Simulation summary

Q: What does AM05 give for TiRhCu (110) in I4mm, tetragonal (thickness t = 11.1 Å) (remark: doubtful: it includes the strain energy of another functional's geometry)?
A: The surface formation energy is 2.18 J/m^2.

Task: estimate the r2SCAN+SOC result for TiSbTe (001) in Immm, orthorhombic (thickness t = 12.9 Å) (remark: doubtful: it includes the strain energy of another functional's geometry).
Answer: surface formation energy 1.38 J/m^2

Task: estimate the rev-vdW-DF2 result for WRuO₄ (100) in Cmmm, orthorhombic (thickness t = 13.5 Å) (remark: doubtful: it includes the strain energy of another functional's geometry).
Answer: surface formation energy 1.57 J/m^2

Q: What does r2SCAN meta-GGA give for TaSiP (100) in P4/nmm, tetragonal (thickness t = 5.1 Å)?
A: The surface formation energy is 2.29 J/m^2.